Computed values

Calculations on polar orthorhombic (Pca21) ZrO2 with Ba on 9.38% of the cation sites and compensating vacancies on 4.69% of the O sites (zero external stress, random alloy modelled by one Zr29Ba3O61 SQS) with GGA-PBEsol (remark: not checked against measurements; the polar phase is strongly distorted) yield a calculated electronic band gap (counting any defect levels) of 3.6 eV. Calculations on an inhibitor layer of pivalic acid (bound by tBuCOOH → C5H9O* + O* + ½ H2) on clean Mo(110) surface (1.54 nm² periodic slab, molecular surface concentration 0.7 nm⁻²) with r²SCAN+rVV10 (remark: the first product reacted further) yield a covered area fraction (van der Waals spheres) of 0.25, a diameter of the widest gap between adsorbed molecules of 8.7 Å and a mean vertical distance from the surface to the molecules' topmost atoms of 4.8 Å. Calculations on ZrO2 (Pca2₁) doped with Sn at 12.5% of the cation sublattice (zero stress, single Zr28Sn4O64 SQS, single domain, axis 1 ∥ long axis, axis 3 ∥ P (fluorite reference)) with r²SCAN+rVV10 (remark: not checked against measurements) yield a piezo coefficient d33 of -5.3 pm/V, a piezo coefficient d31 of -11.2 pm/V, a piezo coefficient d32 of -2.3 pm/V, a piezo coefficient d15 of -6.0 pm/V, a piezo coefficient d24 of 5.0 pm/V and a piezoelectric strain coefficient d33,f of a laterally clamped film, along c of -7.62 pm/V. Calculations on an O atom (bonded to 4 In at 2.16 to 2.28 Å) in low-density a-InGaZnO4 (ρ = 5.24 g/cm³) (pristine, quenched model 8) with r²SCAN (remark: such values missed their lab check; a learned potential made the glass) yield a ¹⁷O C_Q of 1.68 MHz and an electric-field-gradient (EFG) asymmetry η of 0.58. Calculations on the gas-phase dissociative electron attachment e⁻ + Si(CH2SiMe3)Cl3 → Si(CH2SiMe3)Cl2⁻ + Cl with ωB97M-V//ωB97X-D3(BJ) (remark: not checked against measurements) yield an E_th (thermochemical, 0 K) of 2.54 eV. With B2GP-PLYP-D3(BJ)//ωB97X-D3(BJ), we obtain for the gas-phase dissociative electron attachment e⁻ + CHFI2 → CHI2⁻ + F (remark: not checked against measurements) an E_th (thermochemical, 0 K) of 2.52 eV. Calculations on the reaction SiF2I* → SiFI* + F* on Si-terminated C49-TiSi2(021) (axes a < c < b) with harmonic transition-state theory on rev-vdW-DF2 (remark: this method missed its lab check on barriers; a pose with a barely broken bond is lower) yield a log10(k_f/s⁻¹) at 200 °C of 6.2, a log10(k_f/s⁻¹) at 300 °C of 7.4 and a log10(k_f/s⁻¹) at 400 °C of 8.2. Calculations on a Zn atom (bonded to 4 O; 2.26 Å from the defect) at interstitial H (charge -1; as a hydroxyl; nearest metals Zn at 2.3 Å, Zn at 2.4 Å, In at 2.5 Å, Ga at 2.6 Å and Ga at 2.8 Å) in amorphous In-Ga-Zn oxide (In:Ga:Zn = 1:1:2) with r²SCAN (remark: not checked against measurements; a learned potential made the glass; it may ionize in a larger cell; metals trap two of the electrons, and in HSE06 such forms are almost never as stable as charge +1; without the cell's charged background, about 0.2 eV higher per unit of positive charge; with the core hole its sign may differ) yield an initial-state Zn 1s core-level shift (CLS) from the mean Zn binding energy in the defect-free film of 0.11 eV and an initial-state contribution to the Zn 1s binding energy shift, referenced to the same atom with no defect present of -0.10 eV. Calculations on tetragonal P42/nmc ZrO2 with Ce substituting 6.25% of the cations (on a (001) polar-phase template at -1% epitaxial strain, in its own energetically favored orientation, one Zr30Ce2O64 quasirandom configuration) with r²SCAN+rVV10 yield an ECN(Ce) of 7.5, an average bond length l_av of Ce of 2.287 Å, an ECN(Zr) of 6.7, an average bond length l_av of Zr of 2.153 Å, an ECN(O) of 3.3 and an average bond length l_av of O of 2.160 Å. Calculations on a Ga atom (bonded to 5 O; 2.86 Å from the defect) at interstitial H (charge -1; as H on metal; nearest metals Ga at 1.6 Å, Ga at 2.8 Å, Ga at 2.9 Å, Ga at 3.0 Å and Ga at 3.2 Å) in amorphous Ga2O3 with HSE06 on r²SCAN geometries (remark: such values missed their lab check; a learned potential made the glass; usually not the lowest form at this charge) yield a NQCC C_Q for Ga-71 of -11.9 MHz. Calculations on Ca on C's site in 3C-SiC in F-43m with HSE (remark: a less sure level; may be too deep) yield a (+/0) donor level above the valence band of 2.09 eV and a (+/0) donor level below the conduction band of 0.13 eV. Calculations on SiF4 adsorbed on bare TiN(100) (coverage 0.86 per nm², intact) with rev-vdW-DF2 yield a shortest Si_ads–N_surf bond distance of 1.72 Å. With r²SCAN-D4//ωB97X-D3(BJ), we obtain for the Cl⁻ + PCl⁺ ion-pair channel of gas-phase PCl2 under electron impact (remark: not checked against measurements) an E_th (thermochemical, 0 K) of 9.12 eV. With PW6B95-D3(BJ)//ωB97X-D3(BJ), we obtain for the reactant complex of the gas-phase abstraction AlH(CH3)2 + NH2 → Al(CH3)2 + NH3 (doublet) (remark: not checked against measurements) a relative enthalpy at 298 K (vs. separated reactants) of -138.3 kJ/mol. Calculations on interstitial N2 in amorphous In-Ga-O (In:Ga = 1:1) (void-adjacent site where it sits as molecular N2 in charge state 0, one N bonded to In at 2.50 Å and the other to no metal, E_F at the CBM, relative to N2 gas) with r²SCAN (remark: a learned potential made the glass; not checked against measurements; without dispersion; one site in one model) yield an E_f (q = 0) of 1.15 eV. Calculations on the gas-phase dissociative ionization e⁻ + CF3OH → CF3⁺ + OH + 2 e⁻ (parent molecule: trifluoromethanol) with PBE0-D3(BJ)//ωB97X-D3(BJ) yield an E_th (thermochemical, 0 K) of 13.80 eV.